DFT results

| compound | space group | method | result |
|---|---|---|---|
| Fe2Co | P-3m1, no. 164 | DFT (r2SCAN) | volume 11.4 Å^3/atom |
| Ag6Zn5Sn | P2/m | DFT (r2SCAN) | formation enthalpy 0.03 eV atom⁻¹ |
| Ca2MgRhO6 | P21/c, no. 14 | DFT (r2SCAN) | volume 11.4 Å^3/atom |
| Na4CeIn3S8 | R-3m, no. 166 | DFT (r2SCAN) | local magnetic moment on Ce 0.97 μB |
| C4H20MnN4O18V6 | P-1, no. 2 | r²SCAN+U+rVV10 | electric field gradient Vzz at Mn 1.80 ×10²¹ V/m²; Mn-site field-gradient asymmetry parameter 0.78; absolute value of the nuclear quadrupole coupling constant of manganese 14.4 MHz; highest Mn NQR frequency 3.94 MHz |
| ErCoC2 | Amm2, no. 38 | DFT (r2SCAN) | Re(ε) at 633 nm 5.4; ε″(633 nm) 13 |
| CaLaY2Se4 | P2/m, no. 10 | r²SCAN+rVV10 | average atomic basin volume of calcium from Bader analysis 13.8 Å^3; average atomic basin volume of lanthanum from Bader analysis 23.0 Å^3; average atomic basin volume of yttrium from Bader analysis 16.2 Å^3; average atomic basin volume of selenium from Bader analysis 33.0 Å^3 |
| Cu2Au4AlSb | R-3m, no. 166 | DFT (r2SCAN) | unscreened Drude plasma frequency ħω_p 6.51 eV; smallest principal Drude plasma energy ħω_p 6.40 eV; energy of the lowest-lying plasmon 11.82 eV; −Re(ε)/Im(ε) at a wavelength of 633 nm 1.2; solar absorptance at zero transmittance 25 %; visible light transmission (VLT) through a 10 nm film 28 % |
| Y3Sn2 | P4/mbm, no. 127 | DFT (r2SCAN) | D(EF) 0.78 per eV per atom |
| Ir3Sn7 | Im-3m | DFT (r2SCAN) | distance between the nearest iridium and tin atoms 2.76 Å |
| CuRh2Se4 | Fd-3m, no. 227 | DFT (r2SCAN) | absorption cross section per unit volume of a small sphere in water from 400 to 700 nm 13 μm²/μm³; absorption cross section per unit volume of a small sphere in water from 700 to 1350 nm 4.3 μm²/μm³ |
| HfZr2Pt9 | P4/mmm | DFT (r2SCAN) | D(EF) 0.076 per eV per atom |
| HfTi2Nb | P4/mmm, no. 123 | DFT (r2SCAN) | ρλ along the worst axis 17.0 ×10⁻¹⁶ Ω m² |
| Mg2Cu2Zn | C2/c | DFT (r2SCAN) | elastic stiffness constant C46 -3.0 GPa |
| Eu3Ga2As4 | C2/c | r²SCAN+rVV10 | electric field gradient Vzz at Ga -1.25 ×10²¹ V/m²; Ga-site field-gradient asymmetry parameter 0.90; absolute value of the nuclear quadrupole coupling constant of gallium 5.18 MHz; highest Ga NQR frequency 2.91 MHz |
| RhPdSi2 | Pmc21 | DFT (r2SCAN) | average atomic basin volume of rhodium from Bader analysis 16.8 Å^3; average atomic basin volume of palladium from Bader analysis 16.8 Å^3; average atomic basin volume of silicon from Bader analysis 11.6 Å^3 |
| C12H14Cl4N2O2U | P-1 | r²SCAN+rVV10 | energy above hull (E_hull) 145 meV per atom; cohesive energy of the solid 4.88 eV atom⁻¹; crystal density 2.38 g cm⁻³; formation energy per atom including spin-orbit coupling -0.549 eV atom⁻¹ |
| Na4UO5 | I4/m, no. 87 | r²SCAN shifted to the HSE06 gap | E_onset (direct absorption, α = 1/μm) 4.52 eV; calculated E_onset − Eg 0.42 eV; E_onset (direct absorption, α = 10/μm) 4.99 eV; direct-transition absorption coefficient α(589 nm) 0.00 per μm; photovoltaic efficiency limit of a 0.5 μm film from direct optical transitions 0.0 % |
| Sc3Pt2Zn | P-3m1, no. 164 | DFT (r2SCAN) | distance between the nearest scandium and platinum atoms 2.74 Å; distance between the nearest scandium and zinc atoms 2.88 Å |
| HoGaO3 | Pnma | DFT (r2SCAN) | per-atom electron population of the occupied Ho(5d) states 1.2; Ho 5d-band center vs. VBM (occupied states) -2.38 eV; per-atom electron population of the occupied Ga(4s) states 0.5; Ga 4s-band center vs. VBM (occupied states) -5.53 eV; per-atom electron population of the occupied Ga(4p) states 0.7; Ga 4p-band center vs. VBM (occupied states) -3.31 eV |
| Sr3Au4Sb4 | Immm | r²SCAN+rVV10 | ρλ along the worst axis 109 ×10⁻¹⁶ Ω m² |
| trirutile MnSb2O6 | - | r²SCAN+U | average atomic basin volume of manganese from Bader analysis 9.4 Å^3; average atomic basin volume of antimony from Bader analysis 9.1 Å^3; average atomic basin volume of oxygen from Bader analysis 13.0 Å^3 |
| BaMnSn2F8 | P-1, no. 2 | r²SCAN+U+rVV10 | mean Bader charge on barium atoms 1.74 e; mean Bader charge on manganese atoms 1.64 e; mean Bader charge on tin atoms 1.60 e; mean Bader charge on fluorine atoms -0.82 e |
| MgCu6In | Amm2, no. 38 | DFT (r2SCAN) | average atomic basin volume of magnesium from Bader analysis 5.5 Å^3; average atomic basin volume of copper from Bader analysis 14.3 Å^3; average atomic basin volume of indium from Bader analysis 16.2 Å^3 |
| BaSnTe2 | P4/mmm, no. 123 | r²SCAN+rVV10 shifted to the HSE06 gap | calculated E_onset − Eg 0.13 eV; E_onset (direct absorption, α = 10/μm) 1.44 eV; direct-transition absorption coefficient α(589 nm) 89 per μm; photovoltaic efficiency limit of a 0.5 μm film from direct optical transitions 28.0 % |
| ScAg6Si2 | P4/mmm, no. 123 | DFT (r2SCAN) | volume 17.4 Å^3/atom |
| CaCu4Zn4 | I4/m | DFT (r2SCAN) | absorption cross section per unit volume of a small sphere in water from 400 to 700 nm 30 μm²/μm³; absorption cross section per unit volume of a small sphere in water from 700 to 1350 nm 2.5 μm²/μm³ |
| Nb3AlC2 | P63/mmc, no. 194 | DFT (r2SCAN) | Re(ε) at 633 nm 1.4; ε″(633 nm) 38 |
| Ba2Pd | Pnma, no. 62 | DFT (r2SCAN) | distance between the nearest barium and palladium atoms 3.27 Å |
| K2Au | I4/mcm | DFT (r2SCAN) | number of electrons per f.u. not assigned to any atom 0.08 |
| TaFeRhZn | F-43m, no. 216 | DFT (r2SCAN) | B0 122 GPa |
| Tl2TmYSe4 | P2/m, no. 10 | r²SCAN+rVV10 | valence-band separation Ev1 − Ev2 1.00 eV |